Simulation summary

| formula | symmetry | system | theory | remark | result |
|---|---|---|---|---|---|
| CoPdNi2(11-20) surface | P-6m2 | 5.1 Å film | HSE06 | doubtful: the run may have ended in a false, metastable or unconverged electronic or spin state | density of states within about 0.2 eV of the Fermi level 0.242 states/eV per atom; spin polarisation near the Fermi level 8.54 %; largest spin moment on one atom 2.219 μB |
| Pt3Zn2 | - | (0001) film, about 11 Å thick ({111} on the underlying cubic axes), with Ni for the outermost Pt | PBEsol | - | density of states within about 0.2 eV of the Fermi level 0.737 states/eV per atom |
| Sc4AuGa3(110) surface | P4/mmm | 7.1 Å film | HSE06 | doubtful | density of states within about 0.2 eV of the Fermi level 0.626 states/eV per atom |
| TiTa4W5(110) surface | P4/mmm | 9.0 Å film | r2SCAN | - | density of states within about 0.2 eV of the Fermi level 0.908 states/eV per atom |
| Ta2Si | I4/mcm | - | PBEsol | - | density of states within about 0.2 eV of the Fermi level 0.558 states/eV per atom |
| Ta4W5Mo(110) surface | P4/mmm | 6.8 Å film | HSE06 | - | density of states within about 0.2 eV of the Fermi level 0.739 states/eV per atom |
| ScTi2PtN(100) surface | I4/mcm | 11.4 Å film | HISS | - | density of states within about 0.2 eV of the Fermi level 0.206 states/eV per atom |
| Fe5Ir | Cmmm | - | HISS | - | density of states within about 0.2 eV of the Fermi level 0.294 states/eV per atom; spin polarisation near the Fermi level -38.36 %; largest spin moment on one atom 3.131 μB |
| ScPd5Ag2(100) surface | I4/mmm | 9.9 Å film | PBEsol | - | density of states within about 0.2 eV of the Fermi level 0.549 states/eV per atom |
| Y3Ge2 | P4/mbm | - | vdW-DF3-opt1 | - | density of states within about 0.2 eV of the Fermi level 0.864 states/eV per atom |
| La2Pd2Au3(001) surface | C2/m | 20.1 Å film | PBEsol | - | density of states within about 0.2 eV of the Fermi level 0.464 states/eV per atom |
| SrMg2Rh2(100) surface | P4/mbm | 7.8 Å film | HSE06 | - | density of states within about 0.2 eV of the Fermi level 0.407 states/eV per atom |
| Y3AuZn2(11-20) surface | P-3m1 | 5.0 Å film | r2SCAN+SOC | - | density of states within about 0.2 eV of the Fermi level 1.026 states/eV per atom |
| Cu5P2(010) surface | Ibam | 11.1 Å film | r2SCAN+D3(BJ)-ATM | - | density of states within about 0.2 eV of the Fermi level 0.303 states/eV per atom |
| Ti2Rh(001) surface | Cmcm | 10.9 Å film | r2SCAN+D3(BJ)-ATM | - | density of states within about 0.2 eV of the Fermi level 1.068 states/eV per atom |
| SrAu2Al2(100) surface | P4/nmm | 8.9 Å film | r2SCAN | - | density of states within about 0.2 eV of the Fermi level 0.451 states/eV per atom |